Computed values

r2SCAN run on PtSe in P42/m finished: energy of formation = -0.38 eV per atom
r2SCAN run on Pd3PtAl4 in I4/mmm finished: energy of formation = -0.93 eV per atom
PBEsol run on rhombohedral Li5SnGe in R3m, no. 160 finished: energy of formation = -0.39 eV per atom
r2SCAN run on tetragonal FeCoBe in I4mm, no. 107 finished: energy of formation = -0.10 eV per atom